Calculations on ScTc3C (space group Pm-3m, no. 221) with r2SCAN yield a photon-energy span of the hyperbolic band of 0.00 eV, a chroma √(a*² + b*²) of 9, a color coordinate L* of 73, an a* value of -1, a CIELAB b* of -9 and a smallest principal value of ħω_p of 5.39 eV.
Calculations on SrMgIn (space group Pnma, no. 62) with r2SCAN yield a photon-energy span of the hyperbolic band of 0.00 eV, a chroma √(a*² + b*²) of 5, a color coordinate L* of 81, an a* value of 3, a CIELAB b* of 4 and a smallest principal value of ħω_p of 2.43 eV.
With r2SCAN, we obtain for Ba5Ga5Sn (space group P-6m2) a photon-energy span of the hyperbolic band of 0.00 eV, a chroma √(a*² + b*²) of 3, a color coordinate L* of 76, an a* value of 1, a CIELAB b* of 2 and a smallest principal value of ħω_p of 2.17 eV.
Calculations on BaPb2 (space group P-3m1) with r²SCAN+rVV10 yield a photon-energy span of the hyperbolic band of 0.00 eV, a chroma √(a*² + b*²) of 2, a color coordinate L* of 77, an a* value of -1, a CIELAB b* of -1 and a solar absorptance of a flat surface of 50 %.
Calculations on SrGaSn (space group P3m1) with r2SCAN yield a photon-energy span of the hyperbolic band of 0.11 eV, a chroma √(a*² + b*²) of 8, a color coordinate L* of 73, an a* value of 7, a CIELAB b* of 5 and a smallest principal value of ħω_p of 3.56 eV.
Calculations on LuZr3S6 (space group C2/m, no. 12) with r2SCAN yield a photon-energy span of the hyperbolic band of 0.46 eV, a chroma √(a*² + b*²) of 5, a color coordinate L* of 49, an a* value of 0.00, a CIELAB b* of -4 and a smallest principal value of ħω_p of 2.86 eV.
With r²SCAN+rVV10, we obtain for LiNiN (space group P4/mmm, no. 123) a photon-energy span of the hyperbolic band of 0.00 eV, a chroma √(a*² + b*²) of 5, a color coordinate L* of 73, an a* value of 3, a CIELAB b* of 3 and a smallest principal value of ħω_p of 2.26 eV.
With r2SCAN, we obtain for SrZnBi2 (space group I4/mmm, no. 139) a photon-energy span of the hyperbolic band of 1.09 eV, a chroma √(a*² + b*²) of 11, a color coordinate L* of 72, an a* value of -5, a CIELAB b* of -10 and a smallest principal value of ħω_p of 0.63 eV.
With r2SCAN, we obtain for hexagonal ScRuSi a photon-energy span of the hyperbolic band of 0.17 eV, a chroma √(a*² + b*²) of 6, a color coordinate L* of 76, an a* value of 6, a CIELAB b* of 1 and a smallest principal value of ħω_p of 1.00 eV.
Calculations on Li15Cu8Si8 (space group R3m) with r2SCAN yield a photon-energy span of the hyperbolic band of 0.00 eV, a chroma √(a*² + b*²) of 24, a color coordinate L* of 63, an a* value of 21, a CIELAB b* of 12 and a smallest principal value of ħω_p of 4.43 eV.
Calculations on tantalum diphosphide (space group C2/m, no. 12) with r²SCAN+rVV10 yield a photon-energy span of the hyperbolic band of 0.00 eV, a chroma √(a*² + b*²) of 2, a color coordinate L* of 74, an a* value of -1, a CIELAB b* of 2 and a solar absorptance of a flat surface of 55 %.
With r2SCAN, we obtain for Nb2Se (space group P4/nmm, no. 129) a photon-energy span of the hyperbolic band of 0.00 eV, a chroma √(a*² + b*²) of 6, a color coordinate L* of 75, an a* value of 2, a CIELAB b* of 5 and a smallest principal value of ħω_p of 1.60 eV.
Calculations on SrPtIn4 (space group Cmcm, no. 63) with r2SCAN yield a photon-energy span of the hyperbolic band of 0.00 eV, a chroma √(a*² + b*²) of 4, a color coordinate L* of 85, an a* value of 1, a CIELAB b* of 4 and a smallest principal value of ħω_p of 3.89 eV.
With r2SCAN, we obtain for ScNi2Zn (space group Fm-3m) a photon-energy span of the hyperbolic band of 0.00 eV, a chroma √(a*² + b*²) of 4, a color coordinate L* of 75, an a* value of 4, a CIELAB b* of -1 and a smallest principal value of ħω_p of 6.16 eV.
Calculations on ZrCu4Sn (space group F-43m) with r2SCAN yield a photon-energy span of the hyperbolic band of 0.00 eV, a chroma √(a*² + b*²) of 7, a color coordinate L* of 86, an a* value of -1, a CIELAB b* of 7 and a smallest principal value of ħω_p of 3.88 eV.
With r2SCAN, we obtain for Ir3Pd3Pt4H2 (space group R-3m, no. 166) a photon-energy span of the hyperbolic band of 0.00 eV, a chroma √(a*² + b*²) of 3, a color coordinate L* of 89, an a* value of 1, a CIELAB b* of 3 and a smallest principal value of ħω_p of 4.29 eV.
With r2SCAN, we obtain for PdAsS (space group P213, no. 198) a photon-energy span of the hyperbolic band of 0.00 eV, a chroma √(a*² + b*²) of 10, a color coordinate L* of 69, an a* value of 8, a CIELAB b* of -6 and a smallest principal value of ħω_p of 2.93 eV.
With r²SCAN+rVV10, we obtain for zirconium diantimonide (space group P4/nmm, no. 129) a photon-energy span of the hyperbolic band of 0.00 eV, a chroma √(a*² + b*²) of 3, a color coordinate L* of 80, an a* value of 0.00, a CIELAB b* of 3 and a smallest principal value of ħω_p of 2.15 eV.
Calculations on Sn2Sb12P7 (space group P-3, no. 147) with r2SCAN yield a photon-energy span of the hyperbolic band of 0.00 eV, a chroma √(a*² + b*²) of 0.00, a color coordinate L* of 84, an a* value of 0.00, a CIELAB b* of 0.00 and a smallest principal value of ħω_p of 2.75 eV.
With r2SCAN, we obtain for ZrTa5C3 (space group P31m, no. 157) a photon-energy span of the hyperbolic band of 0.00 eV, a chroma √(a*² + b*²) of 4, a color coordinate L* of 75, an a* value of -1, a CIELAB b* of 3 and a smallest principal value of ħω_p of 3.03 eV.
Calculations on Y2InGe2 (space group P4/mbm, no. 127) with r2SCAN yield a photon-energy span of the hyperbolic band of 0.00 eV, a chroma √(a*² + b*²) of 6, a color coordinate L* of 77, an a* value of 6, a smallest principal value of ħω_p of 3.43 eV and a −ε′/ε″ (300 nm) of 0.41.
With r2SCAN, we obtain for YZnSi (space group P63/mmc, no. 194) a photon-energy span of the hyperbolic band of 0.00 eV, a chroma √(a*² + b*²) of 8, a color coordinate L* of 75, an a* value of -4, a CIELAB b* of 7 and a smallest principal value of ħω_p of 3.88 eV.
With r²SCAN+rVV10, we obtain for E-phase TiNiSi a photon-energy span of the hyperbolic band of 0.00 eV, a chroma √(a*² + b*²) of 2, a color coordinate L* of 78, an a* value of 0.00, a CIELAB b* of 2 and a solar absorptance of a flat surface of 44 %.
With r2SCAN, we obtain for Li2Cd2In (space group P4/mbm, no. 127) a photon-energy span of the hyperbolic band of 0.00 eV, a chroma √(a*² + b*²) of 3, a color coordinate L* of 92, an a* value of -2, a CIELAB b* of 1 and a smallest principal value of ħω_p of 6.15 eV.
With r2SCAN, we obtain for niobium arsenide (space group I41md, no. 109) a photon-energy span of the hyperbolic band of 0.00 eV, a chroma √(a*² + b*²) of 3, a color coordinate L* of 75, an a* value of 2, a CIELAB b* of 2 and a solar absorptance of a flat surface of 49 %.
Calculations on ordered PdIn0.5Al0.5 (space group P4/mmm, no. 123) with r2SCAN yield a photon-energy span of the hyperbolic band of 0.00 eV, a chroma √(a*² + b*²) of 4, a color coordinate L* of 72, an a* value of 3, a CIELAB b* of -2 and a smallest principal value of ħω_p of 6.86 eV.
With r2SCAN, we obtain for BiSb2Te (space group R-3m, no. 166) a photon-energy span of the hyperbolic band of 0.00 eV, a chroma √(a*² + b*²) of 0.00, a color coordinate L* of 98, an a* value of 0.00, a CIELAB b* of 0.00 and a smallest principal value of ħω_p of 10.39 eV.
Calculations on CaPtBi (space group Pnma) with r²SCAN+rVV10 yield a photon-energy span of the hyperbolic band of 0.00 eV, a chroma √(a*² + b*²) of 2, a color coordinate L* of 73, an a* value of 1, a CIELAB b* of 2 and a smallest principal value of ħω_p of 2.87 eV.
With r²SCAN+rVV10, we obtain for YNiGa4Ge2 (space group R-3m) a photon-energy span of the hyperbolic band of 0.00 eV, a chroma √(a*² + b*²) of 1, a color coordinate L* of 79, an a* value of 0.00, a CIELAB b* of 1 and a smallest principal value of ħω_p of 2.98 eV.
Calculations on ordered Ta0.5Nb0.5S3 (space group Pm, no. 6) with r2SCAN yield a photon-energy span of the hyperbolic band of 1.33 eV, a chroma √(a*² + b*²) of 13, a color coordinate L* of 69, an a* value of 1, a CIELAB b* of 13 and a smallest principal value of ħω_p of 1.28 eV.
Calculations on PdPb2 (space group Fm-3m, no. 225) with r2SCAN yield a photon-energy span of the hyperbolic band of 0.00 eV, a chroma √(a*² + b*²) of 18, a color coordinate L* of 93, an a* value of -4, a CIELAB b* of 18 and a smallest principal value of ħω_p of 7.26 eV.
Calculations on Pd3ZnSb8 (space group R-3) with r2SCAN yield a photon-energy span of the hyperbolic band of 0.00 eV, a chroma √(a*² + b*²) of 2, a color coordinate L* of 83, an a* value of -1, a CIELAB b* of -1 and a smallest principal value of ħω_p of 3.84 eV.